HSE06 predicts that a S-on-P substitution in Y2Pd6P3 in P31m, #157 (1 in 9) has a density of states within about 0.4 eV of the Fermi energy of 0.354 states/eV per atom.
PBEsol predicts that a film with its surfaces parallel to the (110) planes of Co2Pt2NiAl (about 8 Å thick, with B for the outermost Al) has a density of states within about 0.2 eV of the Fermi energy of 1.200 states/eV per atom, a spin polarization around the Fermi energy of -50.68 % and a maximum local spin moment of 2.007 μB.